Task: estimate the r2SCAN on r2SCAN+rVV10 geometries result for the adsorbed product of the step NH3 → NH2* + H* (NH3 dissociates at a bond to H) on clean Ru(0001) (areal coverage of 0.99 per square nanometer) (remark: the product may have lower forms).
Answer: work function after adsorption 4.60 eV

Task: estimate the r2SCAN on r2SCAN+rVV10 geometries result for the adsorbed product of the step HfCl4 → HfCl3* + Cl* on clean Mo(110) (areal coverage of 0.89 per square nanometer) (remark: the product may have lower forms).
Answer: work function after adsorption 4.71 eV

Task: estimate the r2SCAN on r2SCAN+rVV10 geometries result for reacted WCl5 (split into Cl3W (on Al and Ru) and 2 × Cl (on Al and Ru)) on bare RuAl(110) (coverage 1.00 per nm²) (remark: other products may be lower).
Answer: work function after adsorption 4.93 eV

Q: What does r2SCAN on r2SCAN+rVV10 geometries give for intact adsorbed BuSH on Ir(111), with a quarter layer of O in fcc hollows (2×2) (coverage 0.98 per nm²)?
A: The work function after adsorption is 4.63 eV.

Q: What does r2SCAN on r2SCAN+rVV10 geometries give for the adsorbed product of the step HfCl4 → HfCl3* + Cl* on bare (100) face of TiN (areal coverage of 0.86 per square nanometer) (remark: the program warned about the relaxation's electronic state; the product may have lower forms)?
A: The work function after adsorption is 3.73 eV.